Computed values

ordered PtSe0.5STe0.5 in P1 by optB88-vdW → density of states within about 0.4 eV of the Fermi level 0.257 states/eV per atom
palladium ditelluride (PdTe2) in P-3m1, hafnium-for-palladium substitution, 1 of 9 replaced by DFT-r2SCAN → density of states within about 0.4 eV of the Fermi level 0.434 states/eV per atom
Pd12CuIn3 in P4/mmm, Sn substituting for In (site 1 of 2), 1 in 6 by DFT-r2SCAN → lattice constant a 4.007 Å, lattice constant c 15.47 Å, mean distance from the doped site to its 12 nearest neighbours 2.824 Å, change in volume per atom 0.062 %
Pb5Sn3S4Se4 in Pmm2 by DFT-HSE06 → formation energy -0.5 eV per atom
NbCo5 in F-43m, neutral Co vacancy (6-fold site), 24-atom cell, Nb-rich by DFT-HSE06 (remark: doubtful: it includes the strain energy of another functional's geometry) → formation energy 0.3 eV
Hf4ZrC2N3 in I4mm, neutral missing nitrogen atom (site 3 of 3), 50-site supercell by DFT-r2SCAN → mean outward shift of the defect site's first shell of neighbours 0.039 Å, largest shift of a host atom 0.064 Å
ordered CsMg0.5Cd0.5Sb in P-4m2 by rev-vdW-DF2 (remark: doubtful: the gap is so narrow that the bands may be crossed or inverted) → calculated band gap 0.1 eV
Sr2NiH5 (strontium nickel hydride) in I4mm by DFT-r2SCAN → formation energy -0.5 eV per atom
CrRh2 in I4/mmm, (101) surface, 12.9 Å film by vdW-DF-C09 → work function 4.5 eV
Sr3IrO6 (strontium iridium oxide) in P21/c by DFT-r2SCAN (remark: not the ground state; doubtful: two programs disagree under PBEsol) → largest spin moment on one atom 1.391 μB
Y4ScS4 in I4/m, (100) surface, 8.4 Å film by TASK → work function 1.5 eV
SnSi5C6 in R3, antimony-for-silicon substitution (site 2 of 3), doped with 5% antimony by DFT-r2SCAN → lattice constant a 5.500 Å, lattice constant c 15.67 Å, mean distance from the doped site to its 4 nearest neighbours 2.089 Å, change in volume per atom 2.121 %
Mn-Fe-Pt-Ni compound MnFe7Pt3Ni3 in P4mm, zinc-for-iron substitution (site 6 of 7), doped with 14.3% zinc by DFT-HSE06 → density of states within about 0.4 eV of the Fermi level 0.370 states/eV per atom, spin polarisation near the Fermi level -42.13 %, net spin moment of the cell 26.77 μB, largest spin moment on one atom 3.917 μB
Au3Cu2Ge (gold copper germanide) in P4/mmm by DFT-HSE06 (remark: doubtful: it includes the strain energy of another functional's geometry) → formation energy 0.0 eV per atom
M-gadolinium orthoniobate, gold-for-niobium substitution, 1 of 4 replaced by DFT-PBEsol → substitution energy 11.4 eV
Ta-Mo compound TaMo6 in R-3, (11-20) slab, t_film = 11.8 Å by DFT-r2SCAN → work function 4.2 eV